We ran r2SCAN+rVV10 with HSE06 band edges on Pm-3m NdZn(100) on R-3m CuCrO2(1-102) (remark: this method failed a lab check: a barrier's change between two metals on one substrate; 4f levels left out) and found that its ΦBn is 1.64 eV and its ΦBp is 1.62 eV.

We ran r2SCAN with HSE06 band edges on YIr2/InAs(001) (remark: this method failed its lab check) and found that its ΦBn is -0.57 eV and its ΦBp is 0.82 eV.

We ran r2SCAN with HSE06 band edges on V3Ge/ZnO(10-10) (remark: this method failed its lab check) and found that its ΦBn is -0.13 eV and its ΦBp is 2.63 eV.

We ran r2SCAN+rVV10 with HSE06 band edges on the GeS monolayer/Pt3Sn(111) interface (remark: the sheet didn't stay whole; this method failed a lab check: a barrier's change between two contacts, against spectra) and found that its ΦBn is 1.117 eV and its ΦBp is 1.282 eV.

When TiAl(101)/ZnGa2O4(001) (spinel type) is calculated with r2SCAN+rVV10 with HSE06 band edges, the ΦBn is 0.43 eV.

When ZrSi2/InGaP2(001) is calculated with r2SCAN with HSE06 band edges (remark: this method failed a lab check: a barrier's change between two contacts on one III–V crystal; this method failed a lab check: a barrier's change between two nitrides or other such compounds on Si or Ge), the ΦBn is 0.89 eV and the ΦBp is 0.84 eV.

When Rh(001)/Sn-terminated CaSnO3(010) (orthorhombic perovskite type) is calculated with r2SCAN+rVV10 with HSE06 band edges, the ΦBn is 1.73 eV.

We ran r2SCAN with HSE06 band edges on MoSi2/Si(111), with Y segregated at the interface (remark: this method failed its lab check) and found that its ΦBn is 0.39 eV and its ΦBp is 0.73 eV.